First-principles data

Task: estimate the RPBE//rev-vdW-DF2 result for the dissociation of adsorbed O₃ into adsorbed O₂ and O on Rh(211) (remark: it probably has a faster way to split; no saddle, as the path falls straight to the products).
Answer: forward barrier on the proposed reaction coordinate, measured from the adsorbed reactant 0.51 eV and barrier along the proposed path, relative to the gas-phase reactant -1.87 eV

Q: What does rev-vdW-DF2 on r2SCAN+rVV10 geometries give for the reaction Zn-O + H2O → Zn-OH + H-O of one molecule with one Zn-O bond in amorphous InGaZnO4 (lowest found in a search over such bonds) (remark: the same calculation in r2SCAN+rVV10 missed its lab check on reaction energies; a learned potential made the glass; the search is unsure in glasses with a metal; includes a lasting rearrangement of the glass)?
A: The overall reaction energy from the free gas molecule and guest-free glass to the product (negative if downhill) is -0.32 eV.